compound & system & method & remark & transition level above valence band of amorphous In2O3 (+4/+3) [eV] \\
\hline
In vacancy decorated with 3 H atoms near the amorphous HfO2/amorphous In2O3 interface & 3.0 Å into the amorphous In2O3 from interface 1 & HSE06 hybrid DFT & one site in one model; a metastable level; the glass itself may hold the carrier; includes a wider rearrangement of the stack; this method missed its lab check & 0.72 \\